DFT results

[vdW-DF-cx] Li2PdPtH2 [P4/mmm]: magnetization M = 0.00 Bohr magnetons per atom
[r²SCAN+D4] MoAsTe [P63/mmc]: magnetization M = 0.00 Bohr magnetons per atom
[rev-vdW-DF2] thallous fluoride-I: magnetization M = 0.00 Bohr magnetons per atom
[r²SCAN] L12 Pd3Sn: magnetization M = 0.00 Bohr magnetons per atom
[r²SCAN] Li2Sr2Hg [I4/mmm]: magnetization M = 0.00 Bohr magnetons per atom
[r²SCAN+rVV10] Ag2ZnTeI2 [Pmn21]: magnetization M = 0.00 Bohr magnetons per atom
[r²SCAN] Ir3Be2Si [P-3m1]: magnetization M = 0.00 Bohr magnetons per atom
[r²SCAN] LiCo4AlO8 [F-43m]: magnetization M = 0.00 Bohr magnetons per atom